Calculations on Bi2O3 [Iba2] with a fit to the RPA's screening (on r2SCAN's bands) yield an inverse range of the screening of 1.29 Å⁻¹. With r2SCAN+U, we obtain for KCuO2 (potassium cuprate(III)) [Cmcm] (temperature: 300) a lattice thermal conductivity in its best direction at 300 K by the Boltzmann equation in r2SCAN+U of 13.22 W/(m K), a mean lattice thermal conductivity with one isotope of each element at 300 K by the Boltzmann equation in r2SCAN+U of 6.31 W/(m K), a share of the heat-carrying phonons' scattering that is by four-phonon collisions at 300 K by the Boltzmann equation in r2SCAN+U of 14.9 %, a free path beyond which half of the heat is carried at 300 K by the Boltzmann equation in r2SCAN+U of 8.2 nm, a lattice thermal conductivity along a at 300 K by the Boltzmann equation in r2SCAN+U of 2.08 W/(m K) and a lattice thermal conductivity along b at 300 K by the Boltzmann equation in r2SCAN+U of 3.38 W/(m K).